With PBEsol, we obtain for CsPbBr2Cl [No. 123] (remark: doubtful: the cell and its end members may not have kept one structure) an alloy formation enthalpy from the Pm-3m parent compounds CsPbCl3 and CsPbBr3 of 1.134 meV atom⁻¹.